Computed values

## monoclinic CaCl6Fe (C2/c)
r²SCAN+U+rVV10 results
ΔE_f: -1.43 eV/atom

## monoclinic C4Sc5Zr (C2/m)
r2SCAN results
ΔE_f: -0.67 eV/atom

## La4Ir2Sb (Cmcm)
r2SCAN results
ΔE_f: -0.96 eV/atom

## SbAs (R3m)
vdW-DF3-opt2 results
ΔE_f: -0.01 eV/atom

## V5Ge3 (I4/mcm)
PBE0 results
ΔE_f: -0.58 eV/atom
lab value: formation enthalpy -331.8 kJ/mol, or -0.4299 eV/atom (tetragonal, 298 K)

## orthorhombic F7N2Pu2 (Cmmm)
r²SCAN+rVV10 results
ΔE_f: -3.19 eV/atom

## cubic O8Sr6Ta (Fm-3m)
r2SCAN results
ΔE_f: -3.00 eV/atom

## AlB2-type ErSi2
r²SCAN0 results
ΔE_f: -0.47 eV/atom

## Na2MgPaTe4 (P2/m)
r²SCAN+rVV10 results
ΔE_f: -1.11 eV/atom

## Tl3Y3USe8 (R-3m)
r²SCAN+rVV10 results
ΔE_f: -1.57 eV/atom

## monoclinic AgCoF6K2 (C2/m)
r²SCAN+U results
ΔE_f: -2.38 eV/atom

## cubic AuEr (Pm-3m)
HSE06 results
ΔE_f: -0.90 eV/atom

## cubic MnO4V2 (Fd-3m)
r²SCAN0 results
ΔE_f: -2.90 eV/atom

## Ge0.938Rh0.062Se (Pnma), random solid solution
r²SCAN+rVV10 results
remark: The cell didn't keep the structure that is given, since its layers have bonded to each other (one Rh-Se contact between them has closed from 3.36 to 2.47 Å), so its values are those of a distorted form
ΔE_f: -0.19 eV/atom

## cubic AgF6Fr2Yb (Fm-3m)
r2SCAN results
ΔE_f: -3.07 eV/atom

## Sm3DyHo4 (Pmn21)
r2SCAN results
ΔE_f: 0.01 eV/atom